1. BiRbS2 (space group No. 160): PBEsol lowest Γ-point phonon frequency excluding acoustic modes (imaginary reported as negative) 53.51 cm⁻¹, average lattice thermal conductivity at 300 K 1.851 W/(m K), in-plane (⊥ c) lattice thermal conductivity at 300 K 2.167 W/(m K), c-axis component of the lattice thermal conductivity tensor at 300 K 1.219 W/(m K), average κL at 300 K (isotopically pure) 1.855 W/(m K)
2. ClCoO6Sr (space group No. 149): MS2 conduction-band effective mass 1.07 m_e